{"compound": "YMgHf2N4", "space_group": "Imma", "method": "r2SCAN", "density [g/cm³]": 9.01, "energy above competing phases [meV/atom]": 37, "states at Fermi level [per eV per atom]": 0.15}